HSE06 predicts that substitutional Be on the C site in 4H-SiC (No. 186) (at the 2a Wyckoff position with 4 Si nearest neighbours, average distance 1.89 Å) has a nearest-neighbour Be–C distance, charge state +4 of 1.82 Å, a distance of the Be atom from the lattice site, charge +4 of 1.88 Å, a nearest-neighbour Be–C distance, charge state +3 of 1.82 Å, a distance of the Be atom from the lattice site, charge +3 of 1.91 Å, a nearest-neighbour Be–C distance, charge state +2 of 1.82 Å and a distance of the Be atom from the lattice site, charge +2 of 1.88 Å.